Simulation summary

MgO6RuSb (P42nm) | r²SCAN | pressure coefficient of the band gap dE_g/dP: -7.0 meV/GPa | calculated bandgap volume deformation potential α_V: 1.33 eV | calculated direct band gap deformation potential ∂E_g,dir/∂ln V: 1.19 eV | volume dependence of the magnetic moment, ∂ln m/∂ln V: 0.12 | bulk modulus −V(∂P/∂V): 189 GPa
FeN2Sr2 (C2/m) | r²SCAN | pressure coefficient of the band gap dE_g/dP: -6.2 meV/GPa | calculated bandgap volume deformation potential α_V: 0.34 eV | calculated direct band gap deformation potential ∂E_g,dir/∂ln V: 1.20 eV | volume dependence of the magnetic moment, ∂ln m/∂ln V: 0.36 | bulk modulus −V(∂P/∂V): 55.2 GPa
O6Ta2Zn (Imm2) | r²SCAN | pressure coefficient of the band gap dE_g/dP: 16.2 meV/GPa | calculated bandgap volume deformation potential α_V: -3.11 eV | calculated direct band gap deformation potential ∂E_g,dir/∂ln V: -3.55 eV | bulk modulus −V(∂P/∂V): 192 GPa
SbCl2F5 (P-1) | r²SCAN+rVV10 | pressure coefficient of the band gap dE_g/dP: 58.4 meV/GPa | calculated bandgap volume deformation potential α_V: -0.64 eV | calculated direct band gap deformation potential ∂E_g,dir/∂ln V: -1.12 eV | bulk modulus −V(∂P/∂V): 10.9 GPa
FeGaF6 (R-3) | r²SCAN+U | pressure coefficient of the band gap dE_g/dP: 6.5 meV/GPa | calculated bandgap volume deformation potential α_V: -0.19 eV | calculated direct band gap deformation potential ∂E_g,dir/∂ln V: -0.43 eV | volume dependence of the magnetic moment, ∂ln m/∂ln V: -0.01 | bulk modulus −V(∂P/∂V): 28.6 GPa
K3O8V3 (P-3m1) | r²SCAN+U | pressure coefficient of the band gap dE_g/dP: -16.8 meV/GPa | calculated bandgap volume deformation potential α_V: 0.98 eV | calculated direct band gap deformation potential ∂E_g,dir/∂ln V: 0.94 eV | volume dependence of the magnetic moment, ∂ln m/∂ln V: 0.08 | bulk modulus −V(∂P/∂V): 58.3 GPa
Al2CuLa3O9 (P-3m1) | r²SCAN | pressure coefficient of the band gap dE_g/dP: 7.6 meV/GPa | calculated bandgap volume deformation potential α_V: -1.55 eV | calculated direct band gap deformation potential ∂E_g,dir/∂ln V: -1.57 eV | volume dependence of the magnetic moment, ∂ln m/∂ln V: -0.03 | bulk modulus −V(∂P/∂V): 203 GPa
CoCuGeS4 (Imma) | r²SCAN | pressure coefficient of the band gap dE_g/dP: 8.8 meV/GPa | calculated bandgap volume deformation potential α_V: -0.94 eV | calculated direct band gap deformation potential ∂E_g,dir/∂ln V: -0.86 eV | bulk modulus −V(∂P/∂V): 107 GPa
NbO8RhSr4 (Cmmm) | r²SCAN | pressure coefficient of the band gap dE_g/dP: 25.6 meV/GPa | calculated bandgap volume deformation potential α_V: -3.60 eV | calculated direct band gap deformation potential ∂E_g,dir/∂ln V: -5.08 eV | bulk modulus −V(∂P/∂V): 141 GPa
NaLiB4O7 (Fdd2) | r²SCAN | pressure coefficient of the band gap dE_g/dP: 109 meV/GPa | calculated bandgap volume deformation potential α_V: -7.01 eV | calculated direct band gap deformation potential ∂E_g,dir/∂ln V: -7.01 eV | bulk modulus −V(∂P/∂V): 64.1 GPa
IrO4Y (P21/c) | r²SCAN | pressure coefficient of the band gap dE_g/dP: -12.7 meV/GPa | calculated bandgap volume deformation potential α_V: 2.15 eV | calculated direct band gap deformation potential ∂E_g,dir/∂ln V: 3.30 eV | volume dependence of the magnetic moment, ∂ln m/∂ln V: 0.60 | bulk modulus −V(∂P/∂V): 169 GPa
Ga2P4Sr3 (C2/c) | r²SCAN | pressure coefficient of the band gap dE_g/dP: -13.0 meV/GPa | calculated bandgap volume deformation potential α_V: 0.69 eV | calculated direct band gap deformation potential ∂E_g,dir/∂ln V: 0.84 eV | bulk modulus −V(∂P/∂V): 53.4 GPa